Relaxed structures from a DFT study of an ordered monolayer of the alcohol C10H5F17O (R-OH → RO* + H*, R = 1H,1H,2H,2H-perfluorodecyl, H* on a surface anion) on bare rutile SnO2(110)

They can include metastable forms, forms that only their symmetry keeps from distorting, and reference structures, such as a clean host or a free molecule. Many lattices were held, and may come from another functional. Learned potentials proposed many of the starting structures, and made any amorphous part.

A slab (20 C, 34 F, 10 H, 82 O and 40 Sn atoms), relaxed in rev-vdW-DF2 with the first 60 atoms held:
186
Lattice="4.0184 10.9975 0 -9.0874 1.8329 0 0 0 48" pbc="T T F"
O -4.546 0.916 1
O -1.925 2.749 1
O 0.697 4.582 1
O -5.77 8.248 1
O -3.148 10.081 1
Sn -3.235 1.833 2.164
Sn -0.614 3.666 2.164
Sn 2.007 5.498 2.164
Sn -4.459 9.164 2.164
Sn -1.838 10.997 2.164
O -7.065 1.728 2.286
O 0.594 1.937 2.285
O -4.444 3.561 2.286
O -1.823 5.394 2.286
O -5.872 5.603 2.285
O 0.799 7.226 2.286
O -3.251 7.436 2.285
O -0.63 9.269 2.285
O -5.668 10.892 2.286
O 1.992 11.102 2.285
Sn -0.002 0 2.57
Sn -6.468 3.666 2.57
Sn -3.847 5.499 2.57
Sn -1.226 7.331 2.57
Sn 1.395 9.164 2.57
O -4.546 0.916 3.616
O -1.924 2.749 3.616
O 0.697 4.582 3.616
O -5.77 8.248 3.616
O -3.148 10.08 3.616
O -0.003 0 4.556
O -6.469 3.666 4.556
O -3.848 5.499 4.556
O -1.226 7.332 4.556
O 1.395 9.165 4.556
Sn -4.546 0.916 5.634
Sn -1.925 2.749 5.634
Sn 0.696 4.582 5.634
Sn -5.77 8.248 5.634
Sn -3.149 10.081 5.634
O -2.482 0.756 5.745
O 0.139 2.589 5.745
O -3.989 2.91 5.744
O -1.367 4.743 5.744
O -6.327 6.254 5.745
O 1.254 6.576 5.744
O -3.706 8.087 5.745
O -1.085 9.92 5.745
O -5.213 10.242 5.744
O -2.591 12.075 5.744
Sn -7.779 2.749 5.898
Sn -5.158 4.582 5.898
Sn -2.537 6.415 5.898
Sn 0.084 8.248 5.898
Sn 2.706 10.081 5.898
O -0.002 0 7.166
O -6.468 3.666 7.166
O -3.847 5.499 7.166
O -1.226 7.331 7.166
O 1.395 9.164 7.166
O -0.533 11.872 7.747
O -1.882 2.75 7.754
O 0.711 4.553 7.772
O -5.744 8.211 7.764
O -3.129 10.055 7.768
Sn -3.224 1.823 8.989
O -4.409 3.494 9.121
Sn -0.588 3.664 9.108
Sn -7.082 7.313 9.074
Sn -4.441 9.16 9.083
O -5.621 10.832 9.105
Sn -1.845 10.973 9.089
O -7.018 1.674 9.169
O 0.575 1.974 9.245
O -1.772 5.337 9.156
Sn -3.833 5.475 9.25
O -5.9 5.633 9.242
O 0.835 7.167 9.153
O -3.27 7.472 9.242
O -0.655 9.305 9.235
O 1.963 11.147 9.189
Sn -6.454 3.647 9.289
Sn -1.21 7.314 9.288
Sn 1.416 9.148 9.259
Sn -5.061 12.806 9.264
O -4.541 0.973 10.372
O -1.978 2.761 10.391
O -5.809 8.294 10.385
O 0.691 4.601 10.483
O -3.172 10.128 10.478
O -3.759 5.33 11.282
O 1.493 9.107 11.297
O -5.035 12.709 11.301
O -6.386 3.555 11.389
O -1.135 7.222 11.371
Sn -1.924 2.741 12.403
O -3.709 8.041 12.379
Sn -5.744 8.216 12.392
O -1.03 9.921 12.407
Sn -0.483 11.871 12.366
O 0.097 2.527 12.456
O -6.275 6.255 12.471
Sn 0.742 4.516 12.595
Sn -3.106 10.032 12.597
O -2.477 0.782 12.652
Sn -7.801 2.672 12.692
Sn -5.101 4.579 12.732
O -1.339 4.668 12.716
Sn -2.556 6.364 12.68
O 1.323 6.515 12.75
Sn 0.167 8.244 12.696
O -5.173 10.13 12.746
O -3.96 2.817 12.827
Sn 2.732 10.031 12.776
O -2.466 12.036 12.813
O -6.564 3.779 14.04
O -3.836 5.51 13.971
O -1.291 7.428 14.011
O 1.361 9.194 13.985
O -5.003 12.743 13.968
H -1.823 8.189 14.442
H -7.087 4.489 14.522
O 0.942 4.172 14.6
O -2.764 9.524 14.562
H -0.892 5.098 15.009
F -5.192 8.061 14.957
F -1.703 2.624 15.309
H -5.228 10.692 15.255
C 0.054 4.833 15.506
H -2.906 11.316 15.637
C -3.155 10.241 15.726
H 0.506 5.774 15.868
F 0.253 1.783 16.002
C -4.654 10.164 16.03
C -5.286 8.8 16.153
C -0.785 2.595 16.38
F 2.453 7.116 16.387
F 2.48 10.835 16.36
F -5.904 5.98 16.489
H -2.566 9.836 16.566
F -3.474 0.878 16.67
C -0.287 3.977 16.723
F -3.467 7.444 16.917
H -4.848 10.693 16.978
F 0.577 8.999 17.098
C -2.267 0.568 17.243
H -1.064 4.506 17.295
C -4.713 7.882 17.281
H 0.58 3.838 17.383
C -1.512 1.9 17.571
C -5.59 6.638 17.639
F -4.011 4.876 17.941
F -2.419 2.772 18.103
F -0.782 6.879 18.143
F -6.746 7.085 18.226
F -6.853 4.229 18.328
C 0.406 9.578 18.318
F -0.82 10.183 18.348
F -4.592 8.661 18.404
F -0.558 1.645 18.526
C 1.501 10.686 18.518
C -4.929 5.615 18.627
F 2.684 10.086 18.855
F -5.128 2.435 18.98
C -5.974 4.645 19.289
F 1.605 7.754 19.27
C -0.741 7.454 19.385
C 0.451 8.464 19.423
F 1.111 11.491 19.548
F -4.298 6.301 19.623
F -1.911 8.116 19.605
C -5.355 3.364 19.954
F -6.657 5.342 20.244
F -1.689 5.443 20.209
F 0.49 5.604 20.341
C -0.664 6.296 20.439
F -4.167 3.689 20.542
F -2.18 11.397 20.468
F -7.574 2.711 20.568
F 0.458 9.069 20.65
C -6.291 2.733 21.042
C -5.926 1.273 21.462
F -0.779 6.789 21.69
F -4.615 1.184 21.784
F -6.242 3.505 22.164
F -2.645 11.931 22.542

A slab (20 C, 34 F, 10 H, 82 O and 40 Sn atoms), relaxed in rev-vdW-DF2 with the first 60 atoms held:
186
Lattice="13.1059 9.1646 0 -3.8451 5.4987 0 0 0 48" pbc="T T F"
O 0.697 4.582 1
O 3.318 6.415 1
O 5.939 8.248 1
O 8.56 10.081 1
O 11.181 11.913 1
Sn -0.614 3.666 2.164
Sn 2.007 5.498 2.164
Sn 4.628 7.331 2.164
Sn 7.249 9.164 2.164
Sn 9.871 10.997 2.164
O 0.594 1.937 2.285
O 3.216 3.77 2.285
O -1.823 5.394 2.286
O 5.837 5.603 2.285
O 0.799 7.226 2.286
O 8.458 7.436 2.285
O 3.42 9.059 2.286
O 11.079 9.269 2.285
O 6.041 10.892 2.286
O 8.662 12.725 2.286
Sn 2.619 1.833 2.57
Sn 5.24 3.666 2.57
Sn 7.861 5.498 2.57
Sn 10.483 7.331 2.57
Sn 13.104 9.164 2.57
O 0.697 4.582 3.616
O 3.318 6.415 3.616
O 5.939 8.248 3.616
O 8.56 10.08 3.616
O 11.181 11.913 3.616
O 2.619 1.833 4.556
O 5.24 3.666 4.556
O 7.861 5.499 4.556
O 10.482 7.332 4.556
O 13.103 9.165 4.556
Sn 0.696 4.582 5.634
Sn 3.317 6.415 5.634
Sn 5.939 8.248 5.634
Sn 8.56 10.081 5.634
Sn 11.181 11.914 5.634
O 0.139 2.589 5.745
O 2.76 4.421 5.745
O -1.368 4.743 5.744
O 5.381 6.254 5.745
O 1.254 6.576 5.744
O 8.002 8.087 5.745
O 3.875 8.409 5.744
O 10.624 9.92 5.745
O 6.496 10.242 5.744
O 9.117 12.075 5.744
Sn 1.308 0.917 5.898
Sn 3.93 2.749 5.898
Sn 6.551 4.582 5.898
Sn 9.172 6.415 5.898
Sn 11.793 8.248 5.898
O 2.619 1.833 7.166
O 5.24 3.666 7.166
O 7.861 5.498 7.166
O 10.483 7.331 7.166
O 13.104 9.164 7.166
O -1.947 2.791 7.761
O 0.673 4.625 7.769
O 3.265 6.433 7.751
O 5.939 8.303 7.75
O 8.522 10.116 7.764
Sn 4.618 7.349 8.994
O 0.563 2.015 9.123
Sn -0.614 3.697 9.075
Sn 1.979 5.505 9.098
O 5.785 5.67 9.071
Sn 7.247 9.193 9.104
O 11.02 9.329 9.107
Sn 9.843 11.01 9.056
O 3.167 3.832 9.158
O 8.415 7.506 9.153
O 3.446 9.021 9.21
Sn 13.075 9.204 9.248
O 6.06 10.866 9.248
O 8.685 12.701 9.247
Sn 2.604 1.858 9.287
Sn 5.228 3.698 9.269
O -1.806 5.366 9.258
Sn 7.833 5.524 9.269
O 0.818 7.197 9.259
Sn 10.464 7.358 9.285
O 3.367 6.393 10.38
O 5.937 8.184 10.386
O 11.23 11.839 10.37
O 0.711 4.555 10.486
O 8.594 10.062 10.465
O 5.187 3.833 11.311
O 7.706 5.615 11.304
O 12.959 9.364 11.28
O 2.538 1.958 11.376
O 10.401 7.467 11.363
O 6.423 10.251 12.326
O -1.433 4.733 12.397
Sn 3.306 6.446 12.38
O 1.28 6.636 12.449
Sn 5.914 8.283 12.401
Sn 11.166 11.922 12.36
O 9.143 12.139 12.407
Sn 0.639 4.666 12.607
O 3.873 8.404 12.598
Sn 8.488 10.17 12.571
Sn 1.244 0.932 12.689
Sn 3.952 2.845 12.693
Sn 9.084 6.433 12.673
O 7.932 8.174 12.742
Sn 11.794 8.324 12.712
O 0.066 2.666 12.833
O 2.71 4.523 12.787
Sn 6.526 4.623 12.831
O 5.312 6.355 12.827
O 10.557 10.02 12.851
O -3.79 5.436 13.96
O -1.155 7.253 14.014
O 1.394 9.125 13.997
O 4.083 10.962 13.977
O 6.674 12.765 13.995
H -0.559 6.498 14.386
H 7.195 11.94 14.378
O 7.945 10.639 14.502
O 0.343 5.168 14.604
H -1.4 4.042 14.933
F 6.217 8.337 15.253
H 0.795 2.674 15.491
C -0.513 4.429 15.475
H 9.424 9.681 15.62
F 8.265 7.646 15.821
C 8.563 10.351 15.755
F 11.539 10.928 15.813
F 5.62 5.811 15.985
C 0.203 3.279 16.197
H -0.909 5.138 16.222
H 8.935 11.286 16.207
C 7.166 8.316 16.293
C 7.541 9.725 16.705
C -0.84 2.378 16.822
H 6.623 10.333 16.755
F 7.602 5.405 16.944
F 0.359 0.334 17.009
F 4.185 3.628 17.049
H 0.885 3.666 16.968
F 2.503 8.635 17
C 6.361 5.94 17.128
C 6.542 7.463 17.443
F 1.321 6.234 17.526
F -1.749 3.12 17.568
H 7.977 9.684 17.715
C -0.308 1.259 17.766
F 5.341 8.03 17.77
C 1.494 9.112 17.779
F 10.536 9.609 17.879
F 8.095 12.914 18.005
C 5.656 5.093 18.238
F -0.641 6.949 18.279
F 7.372 7.552 18.535
F 0.577 1.818 18.646
F 4.478 5.682 18.59
C 0.669 6.758 18.609
C 11.685 9.703 18.617
C 1.309 8.132 18.989
C 8.214 13.753 19.082
F 6.471 5.057 19.336
F 6.41 11.2 19.335
F -0.087 4.65 19.389
F 2.529 7.882 19.549
F 9.505 13.737 19.516
C 0.711 5.684 19.748
F 11.429 10.46 19.724
F 4.349 3.235 19.915
F 1.962 5.214 19.928
F 9.86 8.177 20.04
F 8.487 11.156 20.127
C 7.287 13.223 20.24
C 7.231 11.658 20.329
F 0.257 6.195 20.912
F 5.107 9.473 20.955
F 7.21 8.848 21.14
F 11.595 8.219 21.424
C 6.239 9.625 21.674
C 6.697 11.121 21.701
F 5.627 11.874 22.094
F 7.688 11.233 22.629
F 6.004 9.22 22.941

A slab (20 C, 34 F, 10 H, 82 O and 40 Sn atoms), relaxed in rev-vdW-DF2 with the first 60 atoms held:
186
Lattice="13.1059 9.1646 0 -3.8451 5.4987 0 0 0 48" pbc="T T F"
O 0.697 4.582 1
O 3.318 6.415 1
O 5.939 8.248 1
O 8.56 10.081 1
O 11.181 11.913 1
Sn -0.614 3.666 2.164
Sn 2.007 5.498 2.164
Sn 4.628 7.331 2.164
Sn 7.249 9.164 2.164
Sn 9.871 10.997 2.164
O 0.594 1.937 2.285
O 3.216 3.77 2.285
O -1.823 5.394 2.286
O 5.837 5.603 2.285
O 0.799 7.226 2.286
O 8.458 7.436 2.285
O 3.42 9.059 2.286
O 11.079 9.269 2.285
O 6.041 10.892 2.286
O 8.662 12.725 2.286
Sn 2.619 1.833 2.57
Sn 5.24 3.666 2.57
Sn 7.861 5.498 2.57
Sn 10.483 7.331 2.57
Sn 13.104 9.164 2.57
O 0.697 4.582 3.616
O 3.318 6.415 3.616
O 5.939 8.248 3.616
O 8.56 10.08 3.616
O 11.181 11.913 3.616
O 2.619 1.833 4.556
O 5.24 3.666 4.556
O 7.861 5.499 4.556
O 10.482 7.332 4.556
O 13.103 9.165 4.556
Sn 0.696 4.582 5.634
Sn 3.317 6.415 5.634
Sn 5.939 8.248 5.634
Sn 8.56 10.081 5.634
Sn 11.181 11.914 5.634
O 0.139 2.589 5.745
O 2.76 4.421 5.745
O -1.368 4.743 5.744
O 5.381 6.254 5.745
O 1.254 6.576 5.744
O 8.002 8.087 5.745
O 3.875 8.409 5.744
O 10.624 9.92 5.745
O 6.496 10.242 5.744
O 9.117 12.075 5.744
Sn 1.308 0.917 5.898
Sn 3.93 2.749 5.898
Sn 6.551 4.582 5.898
Sn 9.172 6.415 5.898
Sn 11.793 8.248 5.898
O 2.619 1.833 7.166
O 5.24 3.666 7.166
O 7.861 5.498 7.166
O 10.483 7.331 7.166
O 13.104 9.164 7.166
O -1.923 2.799 7.745
O 8.509 10.094 7.748
O 0.674 4.617 7.768
O 3.291 6.445 7.767
O 5.92 8.284 7.767
Sn 9.859 11.01 8.988
Sn -0.61 3.693 9.085
O 3.16 3.824 9.142
Sn 1.985 5.508 9.086
O 5.804 5.673 9.123
Sn 4.627 7.353 9.071
Sn 7.222 9.169 9.101
O 11.034 9.337 9.076
O 0.553 2.002 9.154
Sn 5.22 3.696 9.246
O 0.816 7.195 9.249
O 8.41 7.494 9.17
O 3.443 9.028 9.241
O 6.06 10.862 9.25
O 8.693 12.686 9.2
Sn 2.599 1.852 9.286
O -1.803 5.363 9.252
Sn 7.845 5.519 9.287
Sn 10.474 7.362 9.264
Sn 13.078 9.186 9.272
O 3.365 6.36 10.393
O 8.619 10.059 10.375
O 11.189 11.858 10.37
O 0.711 4.552 10.473
O 5.943 8.214 10.472
O 5.14 3.828 11.276
O 10.452 7.496 11.3
O 12.965 9.269 11.316
O 2.518 1.939 11.378
O 7.769 5.605 11.378
O -1.434 4.738 12.427
Sn 3.305 6.432 12.401
O 1.273 6.629 12.381
Sn 8.543 10.114 12.385
O 6.517 10.305 12.352
Sn 11.153 11.941 12.369
O 3.815 8.405 12.471
Sn 0.641 4.656 12.581
Sn 9.2 6.491 12.649
Sn 5.893 8.329 12.58
O 9.115 12.083 12.572
Sn 1.214 0.917 12.701
Sn 3.939 2.805 12.67
Sn 6.479 4.595 12.72
O 7.965 8.172 12.715
O 0.058 2.66 12.797
O 2.71 4.496 12.76
O 5.321 6.334 12.816
Sn 11.76 8.291 12.832
O 10.558 10.028 12.809
O 5.205 3.669 13.965
O -3.814 5.484 14.013
O -1.161 7.234 14.018
O 10.425 7.335 13.985
O 4.103 10.91 14.022
H -0.635 6.493 14.47
H 4.649 10.183 14.472
O 0.386 5.104 14.566
O 5.732 8.816 14.564
F 8.285 10.488 14.784
F 2.758 6.794 14.956
H 3.079 4.283 15.264
H 8.498 8.073 15.304
H 0.866 3.267 15.454
H 6.288 7.002 15.465
C 0.912 4.354 15.656
C 6.3 8.09 15.652
F 10.5 12.104 15.906
C 2.374 4.673 16.018
C 7.751 8.48 16.005
C 7.953 9.972 16.079
C 2.767 6.121 16.193
F 8.396 12.685 16.302
F 2.941 8.997 16.433
H 0.264 4.545 16.528
H 5.662 8.279 16.529
F 6.827 10.632 16.475
F 4.067 6.195 16.641
F 0.622 7.01 16.668
F 10.242 9.742 16.665
C 9.466 12.012 16.802
F -2.049 5.294 16.937
H 2.613 4.162 16.964
H 7.981 8.051 16.997
C 9.125 10.464 16.972
C 1.89 6.954 17.177
C 2.301 8.449 17.507
F 4.984 3.637 17.724
F 12.896 9.437 17.749
F 4.709 10.346 17.949
C -2.896 5.093 17.987
C 9.869 12.73 18.13
F 1.762 2.302 18.18
F 8.79 10.181 18.271
F 1.841 6.251 18.359
F 6.545 5.535 18.585
F 4.287 7.859 18.714
F 10.955 12.083 18.655
C 3.202 8.686 18.769
C 3.718 10.17 18.872
F 8.821 12.643 18.999
F -0.885 5.368 19.246
C -2.214 5.685 19.28
C 1.478 1.739 19.397
F 8.502 7.261 19.438
F 0.194 2.035 19.735
F 6.422 11.446 19.746
F 2.49 8.406 19.898
F -0.145 7.803 20.123
C 4.285 10.545 20.286
C 5.212 11.808 20.252
F -2.763 5.127 20.397
C 2.399 2.426 20.454
F 2.089 3.743 20.498
F 5.011 9.498 20.776
F 7.083 5.286 21.128
F 10.283 7.895 21.518
C 9.302 6.975 21.645
F 2.2 1.887 21.677
F 8.186 7.591 22.088
F 5.84 11.545 22.55

A slab (80 O and 40 Sn atoms), relaxed in rev-vdW-DF2 with the first 60 atoms held:
120
Lattice="-14.3298 -1.8329 0 1.2239 -7.3316 0 0 0 48" pbc="T T F"
O -3.322 -6.416 1
O -12.409 -4.583 1
O -0.701 -4.583 1
O -9.788 -2.75 1
O -7.167 -0.917 1
Sn -4.632 -7.332 2.164
Sn -2.011 -5.499 2.164
Sn -11.099 -3.666 2.164
Sn 0.61 -3.666 2.164
Sn -8.477 -1.833 2.164
O -8.462 -7.437 2.286
O -12.511 -7.227 2.285
O -0.803 -7.227 2.285
O -5.841 -5.604 2.286
O -9.89 -5.394 2.285
O -3.22 -3.771 2.286
O -7.269 -3.561 2.285
O -12.307 -1.938 2.286
O -0.599 -1.938 2.286
O -4.648 -1.729 2.285
Sn -10.487 -7.332 2.57
Sn -7.866 -5.499 2.57
Sn -5.245 -3.666 2.57
Sn -2.623 -1.833 2.57
Sn -0.002 0 2.57
O -3.322 -6.416 3.616
O -12.409 -4.583 3.616
O -0.701 -4.583 3.616
O -9.788 -2.75 3.616
O -7.167 -0.917 3.616
O -10.487 -7.331 4.556
O -7.866 -5.498 4.556
O -5.245 -3.666 4.556
O -2.624 -1.833 4.556
O -0.003 0 4.556
Sn -3.322 -6.415 5.634
Sn -12.41 -4.582 5.634
Sn -0.701 -4.582 5.634
Sn -9.788 -2.749 5.634
Sn -7.167 -0.916 5.634
O -8.007 -8.088 5.744
O -12.967 -6.576 5.745
O -1.258 -6.576 5.745
O -5.386 -6.255 5.744
O -10.346 -4.743 5.745
O -2.765 -4.422 5.744
O -7.725 -2.91 5.745
O -11.852 -2.589 5.744
O -0.144 -2.589 5.744
O -5.103 -1.077 5.745
Sn -11.798 -8.248 5.898
Sn -9.176 -6.415 5.898
Sn -6.555 -4.582 5.898
Sn -3.934 -2.749 5.898
Sn -1.313 -0.916 5.898
O -10.487 -7.332 7.166
O -7.866 -5.499 7.166
O -5.245 -3.666 7.166
O -2.623 -1.833 7.166
O -0.002 0 7.166
O -5.952 -8.235 7.744
O -3.331 -6.403 7.744
O -12.419 -4.568 7.744
O -0.71 -4.569 7.744
O -9.799 -2.734 7.744
Sn -4.638 -7.325 9.026
Sn -2.016 -5.493 9.027
Sn -11.104 -3.658 9.027
Sn 0.605 -3.659 9.028
Sn -8.483 -1.825 9.028
O -8.429 -7.484 9.204
O -12.555 -7.167 9.159
O -0.845 -7.167 9.161
O -5.808 -5.652 9.203
O -9.933 -5.333 9.158
O -3.186 -3.82 9.202
O -7.312 -3.5 9.159
O -12.273 -1.986 9.205
O -0.565 -1.987 9.203
O -4.691 -1.668 9.161
Sn -10.494 -7.321 9.297
Sn 1.215 -7.323 9.297
Sn -7.873 -5.488 9.297
Sn -5.252 -3.657 9.297
Sn -2.63 -1.825 9.297
O -3.317 -6.424 10.39
O -12.403 -4.591 10.391
O -0.695 -4.591 10.392
O -9.781 -2.759 10.392
O -7.162 -0.924 10.391
O -10.515 -7.29 11.345
O 1.197 -7.297 11.345
O -7.892 -5.458 11.346
O -5.271 -3.63 11.345
O -2.647 -1.801 11.345
Sn -5.952 -8.236 12.397
Sn -3.329 -6.406 12.395
Sn -12.417 -4.57 12.397
Sn -0.71 -4.57 12.398
Sn -9.796 -2.737 12.398
O -7.984 -8.121 12.661
O -13.017 -6.506 12.735
O -1.306 -6.508 12.731
O -5.36 -6.29 12.676
O -10.395 -4.672 12.741
O -2.74 -4.459 12.677
O -7.773 -2.838 12.748
O -11.827 -2.623 12.671
O -0.118 -2.624 12.678
O -5.152 -1.009 12.733
Sn -11.808 -8.232 12.819
Sn -9.186 -6.399 12.819
Sn -6.564 -4.567 12.821
Sn -3.943 -2.735 12.819
Sn -1.322 -0.901 12.82
O -10.483 -7.335 14.014
O 1.223 -7.331 14.014
O -7.86 -5.505 14.014
O -5.241 -3.669 14.015
O -2.621 -1.835 14.014
